Within v2-sregTM, Heusler Fe2MnSi (+3.6% [110]/[001] shear strain) is found to have a density of states N(E) averaged over approximately EF ± 0.2 eV of 0.973 states/eV per atom, a mean magnitude of the group velocity on the Fermi surface of 1.322 10⁵ m/s, a near-EF spin polarization of 99.03 % and a highest spin moment of any atom of 2.413 Bohr magnetons.
In4As2NP [Cm, no. 8] (ε_[001] = +2%, uniaxial) was studied in GGA-PBEsol, where its E(ε) − E(0) equals 2.074 meV per atom and its stress along the uniaxial loading direction (positive for tension) equals 1.404 GPa.
BiIn2CuSe2 [I-4m2, no. 119] was studied in HSE, where its average volume per atom equals 29.0 Å³/atom.
RbMg4Sb3 [P4/mmm] was studied in optB86b-vdW, where its directionally averaged hole effective mass (harmonic mean) equals 0.533 m0.
Within MACE-MPA-0 (machine-learned potential), SnZrBa2O6 [P4/mmm, no. 123] is found to have an average volume per atom of 15.0 Å³/atom.
Experiment gives unstrained KTaO3 (Pm-3m) an electronic permittivity of 4.592 and a refractive index of 2.14 (single crystal, long-wavelength electronic limit n_inf, extrapolated). Within GGA-PBEsol, cubic potassium tantalate (ε_[001] = -2.4%, uniaxial) is found to have a mean electronic dielectric constant ε∞ of 5.425, a n∞ (orientational average) of 2.329 and a refractive index difference ne − no of -0.018.
Within HSE12s, AuPtLaAg [R3m, no. 160] is found to have a calculated band gap Eg of 0.00 eV.
Within r²SCAN, SrCAs2 [R-3m, no. 166] is found to have an E_f of 0.04 eV/atom.
Within rSCAN, PbSbO2Br [Cmcm, no. 63] (remark: doubtful: it includes the strain energy of another functional's geometry) is found to have an E_f of -1.44 eV/atom.
Within GGA-PBEsol, ordered Ge0.25Sn0.75 [I-42d, no. 122] is found to have a density of states N(E) averaged over approximately EF ± 0.2 eV of 0.056 states/eV per atom.
Within PET-OMat-S (machine-learned potential), MoYGe [P4/nmm, no. 129] (in the unit cell of YTaGe) is found to have a min. optical phonon freq. at Γ (imag. as negative) of 12.18 cm^-1.
ordered In2.5Ga0.5S4 [I-4, no. 82] was studied in v2-sregTM, where its density of states N(E) averaged over approximately EF ± 0.4 eV equals 0.258 states/eV per atom.